DFT results

Calculations on Al(dmap) adsorbed on Al/Ni-terminated NiAl(110) precovered with 3.2 Al(CH3) per nm² (0.94 nm² cell, dmap: 1-dimethylamino-2-propoxide) with rev-vdW-DF2 yield a smallest bond length between Al of the adsorbate and Ni of the surface of 2.36 angstrom, a shortest Al_ads–Al_surf distance of 2.70 angstrom, a smallest bond length between O of the adsorbate and Al of the surface of 2.02 angstrom, a r_max(C–C), adsorbate-internal bonds of 1.52 angstrom, a r(Al–O) within the adsorbate of 1.86 angstrom and a r(C–O) within the adsorbate of 1.44 angstrom.